{"formula": "amorphous InGaZnO4 with a low mass density of 5.53 g cm⁻³", "case": "In atom (neighbours O at 2.10, 2.10, 2.13, 2.18 and 2.21 Å; nearest metal Ga at 2.91 Å; 4.75 Å from the defect) at an O vacancy (charge +1; the missing O was bonded to 2 In and 1 Ga; nearest metals In at 2.0 Å, Ga at 2.0 Å, In at 2.7 Å, Ga at 2.9 Å and Zn at 3.3 Å)", "xc": "LAK on r²SCAN geometries", "remark": "a learned potential made the glass; this form is never the stable one in HSE06", "net s spin on the atom (in its PAW sphere) [electrons]": 0.003, "net p spin on the atom (in its PAW sphere) [electrons]": 0.003, "net d spin on the atom (in its PAW sphere) [electrons]": 0.001}
{"formula": "amorphous InGaZnO_x (In/Ga/Zn molar ratio 2/3/1)", "case": "In atom (neighbours O at 2.09, 2.10, 2.12, 2.21 and 2.31 Å; nearest metal Ga at 3.13 Å; 2.37 Å from the defect) at an O vacancy (charge +1; the missing O was bonded to 2 In and 2 Ga; nearest metals In at 2.0 Å, In at 2.4 Å, Ga at 2.4 Å, Ga at 2.7 Å and Zn at 3.1 Å)", "xc": "r²SCAN", "remark": "a learned potential made the glass; it may ionize in a larger cell; this form is never the stable one in HSE06", "net s spin on the atom (in its PAW sphere) [electrons]": 0.014, "net p spin on the atom (in its PAW sphere) [electrons]": 0.009, "net d spin on the atom (in its PAW sphere) [electrons]": 0.004}